formula  space group  case  theory  electron affinity χ [eV]
InSTe(001) surface  #14  slab thickness = 13.2 Å  PBEsol+D3(BJ)  5.01
Cd2HgSeTe2(010) surface  #8  slab thickness = 6.8 Å  HSE06 hybrid DFT  3.76